DFT results

self-trapped holes (a peroxide at charge +2) in amorphous In-Ga-Zn oxide (In:Ga:Zn = 1:1:2) was studied in DD-PBE0 (remark: a learned potential made the glass; not checked against measurements, and a related check on crystals missed), where its std. dev. over VBM sites of the (+2/0) CTL above the VBM equals 0.14 eV.